LDA predicts that the (110) surface of FeZn (P4/mmm) (7.1 Å film) has an average DOS within approximately ±0.2 eV of the Fermi level of 0.561 states/eV per atom, a spin polarization around the Fermi energy of -40.70 % and a maximum local spin moment of 2.712 Bohr magnetons.
PBEsol predicts that a (110)-oriented surface of HfTa$_{2}$Mn$_{3}$ (P4/mmm) (4.3 Å film) has a specific surface energy of 2.72 J/m^2.